Calculated properties

[rev-vdW-DF2 with HSE06 band edges] ferroelectric orthorhombic hafnium dioxide, argon interstitial (Ar_i), Δμi = 0 for all elements, relative to the elemental phases (remark: a lower state may be missing; not checked against measurements): energy of defect formation with the Fermi level at the gap centre = 7.09 eV, favoured charge state with the Fermi energy at the middle of the band gap = 0.00 e